{"formula": "wurtzite aluminium nitride", "case": "B–vacancy defect pair (B_Al–V_Al), most stable geometry for each charge state", "xc": "r²SCAN", "remark": "not checked against measurements", "lowest of the three principal elastic dipole components, charge -1, Fermi level pinned to the VBM (positive = lattice dilation) [eV]": -17.3, "intermediate principal value of the elastic dipole tensor (positive = expansive) for charge state -1, Fermi level at the VBM [eV]": -5.6, "largest principal elastic dipole component, q = -1, Fermi level referenced to and set at the VBM (positive sign for lattice dilation) [eV]": -0.9}
{"formula": "CsCl-type ruthenium monosilicide", "case": "(111) surface orientation, [10-1] transport direction, no grain boundaries, purely diffuse surface scattering", "xc": "r2SCAN + a Boltzmann size-effect model", "remark": "not checked against measurements; its bulk resistivity comes from a calculation that missed its lab check", "film resistivity ρ at t = 5 nm, T = 295 K [μΩ·cm]": 19.3, "film resistivity ρ at t = 10 nm, T = 295 K [μΩ·cm]": 12.7, "film resistivity ρ at t = 20 nm, T = 295 K [μΩ·cm]": 8.88}
{"formula": "aqueous cleavage of the Ge-Ge bond of Ge(OGeH3)3-GeH3 (a cluster model of germanium under its native oxide) by OH⁻", "case": "associative pathway, 3 additional explicit waters, etchant concentration 1 mol/L", "xc": "ωB97M-V/SMD//B3LYP-D4", "remark": "this method missed its lab check", "Gibbs free energy of the reactant complex relative to the separated reactants at 25 °C [kJ mol⁻¹]": 29.1, "ΔG of TS1 for Ge-O bond formation at 25 °C with respect to the separate reactants [kJ mol⁻¹]": 47.7, "G_rel of the 1st intermediate (adduct, T = 25 °C, referenced to separated reactants) [kJ mol⁻¹]": 16.3, "ΔG(TS2, Ge–Ge cleavage) vs. separated reactants at 25 °C [kJ mol⁻¹]": 71.4, "second-intermediate free energy referenced to the free reactants (bond broken, entering group bonded to the centre, 25 °C) [kJ mol⁻¹]": 55.3, "relative Gibbs energy of the third transition state (hydrogen transfer, 25 °C, separated reactants = 0) [kJ mol⁻¹]": 75.0}
{"formula": "monoclinic hafnium(IV) oxide", "case": "C atom occupying an O lattice site (C_O), O site in a shell of 3 Hf, mean radius 2.08 Å, charge states +5 and +4 with net moments of 1 μB and 0 μB respectively", "xc": "HSE", "remark": "it has rearranged away from the named sites; one charge is never the lowest (negative U); other motions may carry the capture; one vibration describes it poorly; from an extrapolated curve; such barriers missed their lab check, and real ones can be far lower", "Marcus barrier for electron capture in charge state +5 [eV]": 0.24}
{"formula": "gas-phase reaction V(OiPr)4 → V(OH)(OiPr)3 + propene", "xc": "ωB97M-V//PBE0-D3(BJ)", "remark": "not checked against measurements", "enthalpy of activation at 298 K (one step) [kJ mol⁻¹]": 245.0, "Gibbs activation energy of the one-step reaction at 298 K and 1 bar [kJ mol⁻¹]": 242, "Gibbs activation energy of the one-step reaction at 500 K and 1 bar [kJ mol⁻¹]": 239, "Gibbs activation energy of the one-step reaction at 700 K and 1 bar [kJ mol⁻¹]": 236}
{"formula": "free-standing rutile (P42/mnm) GeO2(110) slab with 4 cation layers", "case": "2×1 supercell, 2 × (NH substituted for O) per 36 Å² cell on each surface", "xc": "one-shot HSE06 on r2SCAN+rVV10 orbitals and geometries", "remark": "not checked against measurements; sensitive to the arrangement of H; the k-mesh can miss a band edge", "electron affinity from the bulk CBM, averaged over both surfaces [eV]": 3.63}
{"formula": "clean Cu(111)", "case": "reaction C6H9* + H2 → hexyne + H* at a full inhibitor layer of 3-hexyne (bound by hexyne → C6H9* + ½ H2; 2.7 per nm²), 1.48 nm² supercell", "xc": "r2SCAN+rVV10", "remark": "this method missed its lab check on layers' densities and losses; a higher saddle may lie on the way", "activation barrier from the adsorbed state [eV]": 0.62, "apparent activation energy relative to the separated reactants [eV]": 0.56}
{"formula": "wurtzite gallium mononitride", "case": "N-on-Ga antisite defect (N_Ga), net spin moment: 1 μB for charge -1, 2 μB for charge -2", "xc": "r²SCAN", "remark": "the spin is unsure", "ΔQ (-1/-2) [amu^½ Å]": 1.44, "maximum atomic displacement between charge states -1 and -2 [angstrom]": 0.15}
{"formula": "a shorted capacitor of polar (Pca21) HfO2 (111) between N-ended VN(111) electrodes", "case": "6 cation planes thick, rock-salt VN strained to fit the film, abrupt single-domain model, polarization counted from cubic fluorite", "xc": "LDA on r2SCAN+rVV10 geometries", "remark": "the same calculation in r2SCAN+rVV10 missed its lab check; the electrode is strained by up to 7.3%; an electrode reconstructed; sensitive to the k-mesh; sensitive to spin; includes any change in the interface's bonding", "ΔφBn on switching P from pointing toward the electrode to pointing away from it [eV]": -0.19}
{"formula": "amorphous indium gallium zinc oxide with an atomic ratio of In:Ga:Zn = 1:1:2", "case": "Zn atom (bonded to 4 O at 1.95 to 2.03 Å), pristine, quenched model 5", "xc": "r²SCAN", "remark": "such values missed their lab check; a learned potential made the glass; the sign means little, as η is near 1", "zinc-67 quadrupolar coupling C_Q [MHz]": 8.3, "electric field gradient asymmetry parameter": 0.90}
{"formula": "amorphous In-Ga oxide (In:Ga = 1:5)", "case": "O atom (bonded to 3 Ga at 1.88 to 1.96 Å), defect-free, quenched sample 1", "xc": "r²SCAN", "remark": "such values missed their lab check; a learned potential made the glass", "¹⁷O C_Q [MHz]": -2.93, "electric field gradient asymmetry parameter": 0.86}
{"formula": "amorphous indium gallium zinc oxide with an atomic ratio of In:Ga:Zn = 2:3:1", "case": "O atom (bonded to 2 In and 2 Ga at 1.84 to 2.53 Å), pristine, quenched model 1", "xc": "LAK on r2SCAN geometries", "remark": "such values missed their lab check; a learned potential made the glass", "¹⁷O C_Q [MHz]": 3.74}